Calculated properties

| Compound | Case | Theory | Remark | Peak total electron-impact ionization cross section [Å²] |
|---|---|---|---|---|
| gaseous CFI2 | name: fluorodiiodomethyl radical | binary-encounter-Bethe (BEB) theory on G0W0 levels//ωB97X-D3(BJ) | this method missed its lab check | 13.3 |